non-crystalline In–Ga–Zn oxide with [In]:[Ga]:[Zn] = 3:2:1, Ga atom (neighbours O at 1.82, 1.82 and 1.87 Å; nearest metal In at 3.20 Å; 1.78 Å from the defect) with the most spin in its sphere at an O vacancy (charge +1; the missing O was bonded to 1 In and 2 Ga; nearest metals Ga at 1.8 Å, Ga at 2.1 Å, In at 2.6 Å, Ga at 3.3 Å and Zn at 3.6 Å)
functional: HSE06 on r2SCAN geometries
remark: not checked against measurements; a learned potential made the glass; it may ionize in a larger cell; this method's Ga and In couplings were 30 to 70% too small in two measured radicals; the isotropic part lacks core polarization; this form is never the stable one in HSE06
isotropic ⁶⁹Ga hyperfine coupling: 1682 MHz
principal ⁶⁹Ga hyperfine value (smallest in size): 1620 MHz
principal ⁶⁹Ga hyperfine value (middle in size): 1621 MHz
principal ⁶⁹Ga hyperfine value (largest in size): 1805 MHz

Ga-Zn-O in the amorphous phase (Ga:Zn at. ratio 5:1), Ga atom (neighbours O at 1.85, 1.92, 1.93, 1.98 and 2.02 Å; nearest metal Ga at 2.79 Å; 4.83 Å from the defect) at an O vacancy (charge +1; the missing O was bonded to 3 Ga and 1 Zn; nearest metals Ga at 1.6 Å, Ga at 1.9 Å, Zn at 2.6 Å, Ga at 2.8 Å and Ga at 3.6 Å)
functional: LAK on r2SCAN geometries
remark: not checked against measurements; a learned potential made the glass; the isotropic part lacks core polarization; this form is never the stable one in HSE06
isotropic ⁶⁹Ga hyperfine coupling: 14.9 MHz
principal ⁶⁹Ga hyperfine value (smallest in size): 13.9 MHz
principal ⁶⁹Ga hyperfine value (middle in size): 14.0 MHz
principal ⁶⁹Ga hyperfine value (largest in size): 16.9 MHz

non-crystalline In–Ga–Zn oxide with [In]:[Ga]:[Zn] = 1:2:1, Ga atom (neighbours O at 1.80, 1.85 and 1.89 Å; nearest metal Ga at 2.83 Å; 1.79 Å from the defect) with the most spin in its sphere at an O vacancy (charge +1; the missing O was bonded to 3 Ga; nearest metals Ga at 1.8 Å, Ga at 1.8 Å, Ga at 2.4 Å, Ga at 3.3 Å and Zn at 3.4 Å)
functional: HSE06 on r2SCAN geometries
remark: not checked against measurements; a learned potential made the glass; this method's Ga and In couplings were 30 to 70% too small in two measured radicals; the isotropic part lacks core polarization; this form is never the stable one in HSE06
isotropic ⁶⁹Ga hyperfine coupling: 1215 MHz
principal ⁶⁹Ga hyperfine value (smallest in size): 1153 MHz
principal ⁶⁹Ga hyperfine value (middle in size): 1155 MHz
principal ⁶⁹Ga hyperfine value (largest in size): 1338 MHz

non-crystalline In–Ga–Zn oxide with [In]:[Ga]:[Zn] = 2:1:1, Ga atom (neighbours O at 1.87, 1.89, 1.90 and 1.92 Å; nearest metal In at 3.06 Å; 1.97 Å from the defect) at an O vacancy (charge +1; the missing O was bonded to 1 In, 1 Ga and 1 Zn; nearest metals Zn at 1.7 Å, Ga at 2.0 Å, In at 2.2 Å, Ga at 2.8 Å and Zn at 3.5 Å)
functional: r2SCAN meta-GGA
remark: not checked against measurements; a learned potential made the glass; it may ionize in a larger cell; this method's Ga and In couplings were 30 to 70% too small in two measured radicals; the isotropic part lacks core polarization; this form is never the stable one in HSE06
isotropic ⁶⁹Ga hyperfine coupling: 93.0 MHz
principal ⁶⁹Ga hyperfine value (smallest in size): 84.0 MHz
principal ⁶⁹Ga hyperfine value (middle in size): 86.0 MHz
principal ⁶⁹Ga hyperfine value (largest in size): 110 MHz

Ga-Zn-O in the amorphous phase (Ga:Zn at. ratio 1:2), Ga atom (neighbours O at 1.86, 1.86, 1.87 and 1.89 Å; nearest metal Zn at 3.01 Å; 2.33 Å from the defect) at an O vacancy (charge +1; the missing O was bonded to 2 Ga and 1 Zn; nearest metals Zn at 1.8 Å, Ga at 1.9 Å, Ga at 2.3 Å, Zn at 2.8 Å and Ga at 3.4 Å)
functional: r2SCAN meta-GGA
remark: not checked against measurements; a learned potential made the glass; it may ionize in a larger cell; this method's Ga and In couplings were 30 to 70% too small in two measured radicals; the isotropic part lacks core polarization; this form is never the stable one in HSE06
isotropic ⁶⁹Ga hyperfine coupling: 72.9 MHz
principal ⁶⁹Ga hyperfine value (smallest in size): 71.1 MHz
principal ⁶⁹Ga hyperfine value (middle in size): 71.6 MHz
principal ⁶⁹Ga hyperfine value (largest in size): 75.8 MHz

low-density a-InGaZnO₄ model with ρ = 5.24 g·cm⁻³, Ga atom (neighbours O at 1.81, 1.82, 1.87 and 1.92 Å; nearest metal Zn at 2.88 Å; 4.72 Å from the defect) at an O vacancy (charge +1; the missing O was bonded to 1 In, 1 Ga and 1 Zn; nearest metals In at 2.3 Å, Zn at 2.6 Å, Zn at 2.8 Å, Ga at 2.9 Å and In at 3.1 Å)
functional: HSE06 on r2SCAN geometries
remark: not checked against measurements; a learned potential made the glass; it may ionize in a larger cell; this method's Ga and In couplings were 30 to 70% too small in two measured radicals; the isotropic part lacks core polarization; this form is never the stable one in HSE06
isotropic ⁶⁹Ga hyperfine coupling: 84.9 MHz
principal ⁶⁹Ga hyperfine value (smallest in size): 81.5 MHz
principal ⁶⁹Ga hyperfine value (middle in size): 81.8 MHz
principal ⁶⁹Ga hyperfine value (largest in size): 91.6 MHz

Ga-Zn-O in the amorphous phase (Ga:Zn at. ratio 1:1), Ga atom (neighbours O at 1.83, 1.83 and 1.92 Å; nearest metal Ga at 2.61 Å; 4.38 Å from the defect) with the most spin in its sphere at an O vacancy holding one H (charge 0; as H on metal; the missing O was bonded to 3 Ga; nearest metals Ga at 1.8 Å, Ga at 1.9 Å, Ga at 2.3 Å, Zn at 3.1 Å and Zn at 3.2 Å)
functional: r2SCAN meta-GGA
remark: not checked against measurements; a learned potential made the glass; this method's Ga and In couplings were 30 to 70% too small in two measured radicals; the isotropic part lacks core polarization; this form is never the stable one in HSE06
isotropic ⁶⁹Ga hyperfine coupling: 1594 MHz
principal ⁶⁹Ga hyperfine value (smallest in size): 1528 MHz
principal ⁶⁹Ga hyperfine value (middle in size): 1532 MHz
principal ⁶⁹Ga hyperfine value (largest in size): 1722 MHz

amorphous-phase Ga₂O₃, Ga atom (neighbours O at 1.87, 1.89, 1.94, 1.98 and 2.17 Å; nearest metal Ga at 2.83 Å; 1.9 Å from the defect) at an O vacancy (charge +1; the missing O was bonded to 3 Ga; nearest metals Ga at 1.8 Å, Ga at 1.9 Å, Ga at 2.2 Å, Ga at 3.4 Å and Ga at 3.5 Å)
functional: LAK on r2SCAN geometries
remark: not checked against measurements; a learned potential made the glass; the isotropic part lacks core polarization; this form is never the stable one in HSE06
isotropic ⁶⁹Ga hyperfine coupling: 156 MHz
principal ⁶⁹Ga hyperfine value (smallest in size): 141 MHz
principal ⁶⁹Ga hyperfine value (middle in size): 142 MHz
principal ⁶⁹Ga hyperfine value (largest in size): 186 MHz

non-crystalline In–Ga–Zn oxide with [In]:[Ga]:[Zn] = 1:4:1, Ga atom (neighbours O at 1.79, 1.88 and 1.92 Å; nearest metal In at 3.12 Å; 1.79 Å from the defect) with the most spin in its sphere at an O vacancy (charge +1; the missing O was bonded to 1 In and 2 Ga; nearest metals In at 1.4 Å, Ga at 1.8 Å, Ga at 3.2 Å, Ga at 3.3 Å and Ga at 3.4 Å)
functional: LAK on r2SCAN geometries
remark: not checked against measurements; a learned potential made the glass; the isotropic part lacks core polarization; this form is never the stable one in HSE06
isotropic ⁶⁹Ga hyperfine coupling: 1100 MHz
principal ⁶⁹Ga hyperfine value (smallest in size): 1040 MHz
principal ⁶⁹Ga hyperfine value (middle in size): 1043 MHz
principal ⁶⁹Ga hyperfine value (largest in size): 1216 MHz

amorphous Ga-Zn oxide (Ga:Zn = 2:1), Ga atom (neighbours O at 1.81, 1.82 and 2.00 Å; nearest metal Ga at 2.65 Å; 2.53 Å from the defect) with the most spin in its sphere at an O vacancy holding one H (charge 0; as H on metal; the missing O was bonded to 2 Ga and 2 Zn; nearest metals Zn at 1.7 Å, Ga at 2.1 Å, Zn at 2.4 Å, Ga at 2.5 Å and Ga at 3.5 Å)
functional: LAK on r2SCAN geometries
remark: not checked against measurements; a learned potential made the glass; the isotropic part lacks core polarization; this form is never the stable one in HSE06
isotropic ⁶⁹Ga hyperfine coupling: 1628 MHz
principal ⁶⁹Ga hyperfine value (smallest in size): 1559 MHz
principal ⁶⁹Ga hyperfine value (middle in size): 1567 MHz
principal ⁶⁹Ga hyperfine value (largest in size): 1757 MHz

non-crystalline In–Ga–Zn oxide with [In]:[Ga]:[Zn] = 1:3:2, Ga atom (neighbours O at 1.83, 1.84, 1.85 and 1.89 Å; nearest metal Ga at 3.12 Å; 6.7 Å from the defect) at an O vacancy holding one H (charge 0; as H on metal; the missing O was bonded to 1 In, 1 Ga and 2 Zn; nearest metals Ga at 1.6 Å, Zn at 1.9 Å, In at 2.6 Å, Zn at 2.6 Å and Zn at 3.6 Å)
functional: LAK on r2SCAN geometries
remark: not checked against measurements; a learned potential made the glass; it may ionize in a larger cell; the isotropic part lacks core polarization; this form is never the stable one in HSE06
isotropic ⁶⁹Ga hyperfine coupling: 51.7 MHz
principal ⁶⁹Ga hyperfine value (smallest in size): 50.2 MHz
principal ⁶⁹Ga hyperfine value (middle in size): 50.4 MHz
principal ⁶⁹Ga hyperfine value (largest in size): 54.4 MHz

In-Ga-O in the amorphous phase (In:Ga at. ratio 1:5), Ga atom (neighbours O at 1.85, 1.88 and 1.91 Å; H at 1.57 Å; nearest metal In at 3.18 Å; 1.56 Å from the defect) at an O vacancy holding one H (charge 0; as H on metal; the missing O was bonded to 1 In and 2 Ga; nearest metals Ga at 1.9 Å, In at 2.1 Å, Ga at 2.1 Å, Ga at 3.1 Å and Ga at 3.6 Å)
functional: LAK on r2SCAN geometries
remark: not checked against measurements; a learned potential made the glass; the isotropic part lacks core polarization; this form is never the stable one in HSE06
isotropic ⁶⁹Ga hyperfine coupling: 245 MHz
principal ⁶⁹Ga hyperfine value (smallest in size): 231 MHz
principal ⁶⁹Ga hyperfine value (middle in size): 231 MHz
principal ⁶⁹Ga hyperfine value (largest in size): 274 MHz